Simulation summary

ωB97X-D3(BJ) predicts that the transition state of the gas-phase addition MoO2(acac)2 + H2 → MoH(O)(acac)2(OH) (singlet path; acac: acetylacetonate) has a d(H–H) of the breaking bond of 1.00 angstrom, a Mayer bond index of the cleaving H–H bond of 0.41, a bond-forming Mo···H distance of 1.88 angstrom, a Mayer bond order between the bond-forming Mo and H atoms of 0.51, a bond-forming H···O distance of 1.28 angstrom and a Mayer bond order between the bond-forming H and O atoms of 0.35. PBEsol predicts that Ga on Ta's site in θ-TaN (space group P-6m2) (remark: not checked against measurements) has a lowest eigenvalue of the elastic dipole tensor (positive for lattice expansion) of -0.8 eV, a middle principal value of the elastic dipole tensor P$_{ij}$ (positive = expands the crystal) of -0.8 eV and a highest principal component of the elastic dipole tensor, P$_{max}$ (positive for expansion of the host) of 4.6 eV. r2SCAN+rVV10 predicts that the reaction Ta-O + H2 → Ta-H + H-O of one molecule with one Ta-O bond in Ta$_2$O$_5$ glass (at one 1.92 Å bond picked for a low transition state, with the attacked Ta bonded to 5 O, and the leaving O to 2 Ta at an angle of 132° to the bond, with the molecule beside it, before it reacts) (remark: a learned potential made the glass) has a q$_{Bader}$(attacked Ta) of 2.96 e, a Bader charge of the leaving oxygen of -1.17 e, a Bader charge of the molecule's attacking hydrogen of -0.06 e and a QTAIM charge of the transferred H atom of 0.09 e. harmonic transition-state theory on rev-vdW-DF2 gives the surface reaction Al(CH$_3$)ClF* → Al(CH$_3$)Cl* + F* on the Al-terminated γ-TiAl(110) surface (remark: this method missed its lab check on barriers) a lg(k$_{fwd}$/s⁻¹) at 200 °C of 7.2, a lg(k$_{fwd}$/s⁻¹) at 300 °C of 8.2, a lg(k$_{fwd}$/s⁻¹) at 400 °C of 9.0, a common logarithm of the rate constant of the back reaction in s⁻¹ per site, at 300 °C and unit coverages of 11.2 and a log10 of the reaction probability per gas-surface collision at 300 °C of 0.0. r2SCAN + a Boltzmann size-effect model predicts that L21 Cu$_2$InSc ((001) top surface, current in that plane and perpendicular to [110], single crystal with fully diffuse surfaces) (remark: not checked against measurements; its bulk resistivity comes from a calculation that missed its lab check) has a ρ(295 K) of a square wire, w = h = 5 nm of 45.3 μΩ cm, a ρ(295 K) of a square wire, w = h = 10 nm of 28.9 μΩ cm and a ρ(295 K) of a square wire, w = h = 20 nm of 20.9 μΩ cm. ωB97M-V/SMD//B3LYP-D4 gives the aqueous cleavage of the Si-Ge bond of Si(OSiH3)3-GeH3 (a cluster model of SiGe under its native oxide) by water (3 further explicit waters, in pure water, associative path) (remark: this method missed its lab check; in ωB97M-V/SMD it lies below a neighboring minimum, so is no barrier from that side) a G(TS3, H transfer) − G(isolated reactants) at 25 °C of 46.0 kJ/mol. In the lab, GaP (F-43m) shows a defect level above the valence band of 0.06 eV (for Mg, acceptor) and a defect level above the valence band of 60 meV (for Mg, acceptor, Ga site, low temperature). HSE06 + a hydrogenic model with r2SCAN's band mass gives gallium-site magnesium (MgGa) in 3C-GaP (remark: not checked against measurements) a trap level E$_t$ − E$_v$ (0/-1) of 0.06 eV and a trap depth E$_c$ − E$_t$ (0/-1) of 2.20 eV. PBE0-D3(BJ) gives the gas-phase reaction TaF4I → TaF4 + I a bond dissociation enthalpy (BDE) at 298 K of 260.5 kJ/mol and an entropy change of the reaction at 298 K and 1 bar of 132 J/(mol K).